AM05 gives Ti3MoRh2 (P-3m1) (remark: doubtful: it includes the strain energy of another functional's geometry) a formation energy per atom of -0.64 eV per atom.

PBEsol gives Ti4RuNiAl6 (Imm2) a theoretical VBM–CBM gap of 0.00 eV.

r2SCAN predicts that Ag2HgSiS3Te (Cm) has a mh* (harmonic average over directions) of 0.743 m₀.

r2SCAN predicts that rock salt mercury(II) sulfide has an electronic DOS in a window of about ±0.2 eV centered on the Fermi energy of 0.431 states/eV per atom, a Fermi-surface average of vF of 5.233 10⁵ m/s, an elastic stiffness coefficient c11 of 89.47 GPa, an elastic stiffness coefficient c12 of 71.42 GPa and an elastic stiffness coefficient c44 of 25.81 GPa.

PET-OMAD-S (machine-learned potential) gives Sc5Ag4Zn (P4/mmm) (-4.5% axial strain in the [110] direction) an atomic volume of 18.8 Å3/atom.

optB86b-vdW gives PdGe3P4 (I-42m) an electronic DOS in a window of about ±0.2 eV centered on the Fermi energy of 0.061 states/eV per atom.

LDA gives Pb5SnTe6 (C2/m) an atomic volume of 32.3 Å3/atom.

SCAN predicts that BaScB2O6 (R-3) (+2% axial strain in the [1-100] direction) has an electronic DOS in a window of about ±0.2 eV centered on the Fermi energy of 0.490 states/eV per atom.

SevenNet-0 (machine-learned potential) predicts that K4AuH3 (Fmmm) has a lowest optical-branch frequency at the BZ center (negative for an imaginary mode) of 20.78 cm^-1.

PBEsol gives V7Ru (I4/mmm) an atomic volume of 12.9 Å3/atom.

SevenNet-l3i5 (machine-learned potential) predicts that RbKLiP (P21/m) (remark: without LO-TO splitting) has a maximum zone-center phonon frequency (no LO-TO splitting) of 466 cm^-1.

AM05 predicts that Ta3Zr3VBi2 (P-62m) (remark: doubtful: it includes the strain energy of another functional's geometry) has a formation energy per atom of -0.04 eV per atom.

r2SCAN gives CsCoTiO4 (Cm) a net spin moment of 0.00 μB/atom.

rev-vdW-DF2 predicts that AlIn2Se3 (P1) (+2.4% uniaxial strain along [010]) has a strain-induced change in total energy of 2.882 meV per atom and a tension-positive uniaxial stress of 1.373 GPa.

DD-RSH-CAM gives CaGeCl4 (C2/m) (at the lattice parameters of CaSnCl4) a theoretical minimum direct band gap of 5.282 eV.

LDA gives VOF (P41212) an electronic DOS in a window of about ±0.4 eV centered on the Fermi energy of 0.675 states/eV per atom, a spin polarization near the Fermi level of 99.99 % and a highest spin moment of any atom of 2.136 Bohr magnetons.